First-principles data

Formula & Space group & Case & Functional & Remark & Surface energy γ [J/m²] \\
\hline
Ni2MnGa(1 0 0) slab & I4/mmm & film 5.6 angstroms in thickness & SevenNet-l3i5 (machine-learned potential) & - & 1.6 \\
InAlGaAs3 & C2221 & (110) surface, 5.5 Å film & r²SCAN & doubtful: it includes the strain energy of another functional's geometry & 1.1 \\
Ti3CN2(1 0 0) slab & C2/m & film 4.5 angstroms in thickness & r²SCAN & - & 3.7 \\
zinc-blende boron phosphide(1 1 0) slab & F-43m & film 11.2 angstroms in thickness & PET-OMAD-S+D3(BJ) (machine-learned potential) & - & 2.7 \\
Heusler LiIrGa2(1 1 0) slab & - & film 4.3 angstroms in thickness & GGA-PBEsol & - & 1.1 \\
BaPb3(0001) slab & R-3m & film 5.7 angstroms in thickness & DFT-LDA & - & 0.5 \\
HfZr & P-6m2 & (11-20) surface, 4.8 Å film & r²SCAN & - & 1.9 \\
HfZrNbN3(0 1 0) slab & Imm2 & film 8.9 angstroms in thickness & optB88-vdW & doubtful: it includes the strain energy of another functional's geometry & 1.8 \\
AgAl(1 0 0) slab & P2/m & film 13.5 angstroms in thickness & GGA-PBE & - & 0.9 \\
B20 NiSi & P213 & (001) surface, 4.5 Å film & GGA-PBE & doubtful: it includes the strain energy of another functional's geometry & 0.9 \\
HCdOCl(11-20) slab & P63mc & film 5.5 angstroms in thickness & DFT-LDA & doubtful: it includes the strain energy of another functional's geometry & 0.6 \\
Ga3PAs2(10-10) slab & P63mc & film 3.4 angstroms in thickness & PBE+D3 & doubtful: it includes the strain energy of another functional's geometry & 0.6 \\